Calculated properties

crystal	theory	remark	grain boundary energy per unit area [J m-2]
(116)[1-10] symmetric tilt grain boundary in WSi2 with the C11b structure	GGA-PBEsol	not checked against measurements	1.192